When a neutral Se vacancy (site 2 of 3) in WMoSe3Te (space group P3m1) (24-atom cell, from the pure elements) is calculated with GGA-PBE (remark: doubtful: it includes the strain energy of another functional's geometry), the formation energy is 2.92 eV.